Calculated properties

r2SCAN with HSE06 band edges predicts that Va_La in La6WO12 (space group R-3) has a number of unpaired electrons in the +3 charge state of 0.00, a number of unpaired electrons in the +2 charge state of 1, a number of unpaired electrons in the 0 charge state of 1, a number of unpaired electrons in the -1 charge state of 0.00, a number of unpaired electrons in the -2 charge state of 1 and a number of unpaired electrons in the -3 charge state of 0.00. r2SCAN meta-GGA gives a (110) slab of MgCo2Si (space group P4/mmm) (outermost layer MgCo2Si, subsurface MgCo2Si) an outward displacement of the outermost Mg atoms relative to the slab centre of 0.29 Å, an outward displacement of the outermost Co atoms relative to the slab centre of -0.06 Å and an outward displacement of the outermost Si atoms relative to the slab centre of 0.01 Å. r2SCAN+rVV10 predicts that a (131) slab of YSc2In3Te6 (space group C2/m) (outermost layer 2 Te, subsurface YSc2In3Te2) has an outward displacement of the outermost Te atoms relative to the slab centre of 0.07 Å. HSE06 hybrid DFT predicts that S on N's site next to interstitial N in wurtzite AlN (space group P63mc) (remark: the host may rearrange around S_N–N_i(+2)) has a (2+/+) defect level above the top of the valence band of 1.37 eV and a (2+/+) defect level below the bottom of the conduction band of 4.22 eV.